| Formula | Symmetry | Functional | Result |
|---|---|---|---|
| Pd5Zn2P | Pbam | r2SCAN meta-GGA | Pd 4d partial density of states at the Fermi level per eV per Pd atom 0.24; Zn 3d partial density of states at the Fermi level per eV per Zn atom 0.003; P 3p partial density of states at the Fermi level per eV per P atom 0.41 |
| Ba2ZnSi2 | C2/m, No. 12 | r2SCAN meta-GGA | Ba 5p orbital occupancy per atom 6.0; Ba 5p-band center vs. EF (occupied states) -13.89 eV; Zn 3d orbital occupancy per atom 10; Zn 3d-band center vs. EF (occupied states) -7.59 eV; Si 3p orbital occupancy per atom 3.8; Si 3p-band center vs. EF (occupied states) -2.16 eV |
| HfZrTiPd4As4 | Pm | r2SCAN meta-GGA | shear modulus 53.7 GPa; Young's modulus (Y) 142 GPa; Poisson ratio (ν) 0.33; ρ_calc 8.91 g/cm³; B 134 GPa; universal anisotropy factor AU 0.24 |
| La2IrZn7 | P-4m2, No. 115 | r2SCAN meta-GGA | ε2^inter(0.5 eV) 118; ε2^inter(0.75 eV) 67; ε2^inter(1 eV) 43; ε2^inter(1.25 eV) 31; ε2^inter(1.5 eV) 23; ε2^inter(2 eV) 15 |